| compound | symmetry | case | theory | result |
|---|---|---|---|---|
| zincite (ZnO) | - | Al atom occupying a Zn lattice site next to the O vacancy (Al_Zn–V_O) | HSE | metastable trap level Et − Ev (+3/+2) 1.84 eV; metastable trap depth Ec − Et (+3/+2) 0.69 eV; metastable trap level Et − Ev (+2/+1) 1.41 eV; metastable trap depth Ec − Et (+2/+1) 1.13 eV |
| NiPt | #12 | (201̄) face, terminated by Ni over Pt | r²SCAN | μ_loc (topmost Ni atoms) 1.10 μ_B; μ_loc (topmost Pt atoms) 0.39 μ_B |
| U2O2Te | I4/mmm | (001) surface, ending in half a plane of Te over U | r²SCAN | μ_loc (topmost U atoms) 2.25 μ_B |
| stannite Cu₂HgSiTe₄ | - | (101) face, terminated by a half layer of Hg over Te, from the bulk band edges | r²SCAN+rVV10 | electron affinity χ 4.3 eV |